ZnO (space group P63mc) doped with 2.6×10²¹ cm⁻³ Mo (6.25% of the Zn sublattice), non-SOC calculation, ordered array of neutral impurities, host at its undoped r2SCAN lattice constants by LAK on r²SCAN geometries (remark: not checked against measurements) → proportion of the CBM wavefunction residing on Mo 3.2 %, exchange splitting of the conduction band minimum (minority minus majority spin) 0.094 eV